Computed values

| compound | theory | result |
|---|---|---|
| gas-phase reaction Zr(OEt)4 + HF → ZrF(OEt)3 + EtOH | PBE0-D3(BJ) | magnitude of the transition state's imaginary frequency 150 cm-1; F-H distance in the transition state (breaking bond) 1.060 Å; Zr-O distance in the transition state (breaking bond) 2.089 Å; O-H distance in the transition state (forming bond) 1.300 Å; Zr-F distance in the transition state (forming bond) 2.385 Å |
| the gas-phase reaction Ti(OtBu)4 + HF → TiF(OtBu)3 + tBuOH | PBE0-D3(BJ) | magnitude of the transition state's imaginary frequency 381 cm-1; F-H distance in the transition state (breaking bond) 1.136 Å; Ti-O distance in the transition state (breaking bond) 1.983 Å; O-H distance in the transition state (forming bond) 1.193 Å; Ti-F distance in the transition state (forming bond) 2.253 Å |